Computed values

crystal	space group	case	method	remark	result
Ta4NiAl	P4/mcc, no. 124	germanium incorporated on the aluminum sublattice (Ge_Al), substituted fraction x = 1/4	HSE06 hybrid DFT	-	substitutional energy -0.94 eV
ScV2	I4/mmm, no. 139	-	rev-vdW-DF2	doubtful: it includes the strain energy of another functional's geometry	formation energy from the elements 0.11 eV atom⁻¹
Ag2MnAlS4	I-4, no. 82	-	PBEsol+DMFT	-	maximum dynamically screened moment of a d shell in the paramagnetic state 4.252 μ_B; maximum equal-time d-shell moment 4.338 μ_B
TiAlV2C4	P-1, no. 2	neutral missing vanadium atom (Va_V), 32-atom supercell, referenced to the pure elements	DFT-LDA	doubtful: it includes the strain energy of another functional's geometry	formation energy 7.36 eV
Sn2CdHgS4	P2/m, no. 10	-	GGA-PBEsol	-	density of electronic states g(E) within roughly 0.4 eV on either side of the Fermi level 0.209 states/eV per atom
PdPS	P213	neutral P interstitial, 24-atom cell, from the pure elements	r2SCAN meta-GGA	-	formation energy 2.62 eV
MgTa4Rh5	P4/mmm, no. 123	(101) facet, 11.4 Å thick	HSE06 hybrid DFT	doubtful: it includes the strain energy of another functional's geometry	surface energy per unit area 2.41 J m⁻²
SrLaIr	P3m1, no. 156	cerium incorporated on the lanthanum sublattice (Ce_La), substituted fraction x = 1/9	HSEsol	-	density of electronic states g(E) within roughly 0.4 eV on either side of the Fermi level 0.479 states/eV per atom
K2TlInAu4I8	P222	-	r2SCAN meta-GGA	doubtful	electron effective mass 1.00 m0
Cs2SrPb2Se4	C2/m, no. 12	(010) facet, 8.6 Å thick	HSE03	-	electron affinity (EA) 2.26 eV
FeCo5Ga6	Immm, no. 71	-	r2SCAN meta-GGA	-	lattice parameter a 4.021 Å; cell length b 5.696 Å; lattice constant c 12.06 Å; ρ 9.247 g/cm3; mean nearest-neighbour distance 2.455 Å; smallest interatomic separation 2.452 Å
ScPd5Zn4	P4/mmm	(101) surface, 9.3 Å film	DFT-LDA	-	vacuum work function 4.13 eV
GeSi3	Pmmn, no. 59	neutral missing silicon atom (v_Si) (next to 2 Ge and 2 Si), 32-atom supercell	HSE06 hybrid DFT	-	computed energy separation between the highest filled and lowest empty states 0.000 eV
ScNiP	Pnma	-	TASK	-	density of electronic states g(E) within roughly 0.4 eV on either side of the Fermi level 0.185 states/eV per atom
kesterite-type Cu2ZnGeTe4	-	silicon incorporated on the tellurium sublattice (Si_Te), substituted fraction x = 1/16	r2SCAN meta-GGA	-	lattice parameter a 5.976 Å; lattice constant c 11.95 Å; average distance from the impurity site to the 4 nearest atoms 2.362 Å; lattice volume change on a per-atom basis -1.952 %
SrZnCl4	I4_1/a, no. 88	(001) facet, 3.6 Å thick	r2SCAN meta-GGA	-	electron affinity (EA) 2.45 eV